With HSEsol, we obtain for Al2CuO4 spinel a spin moment per Cu atom of 0.77 Bohr magnetons.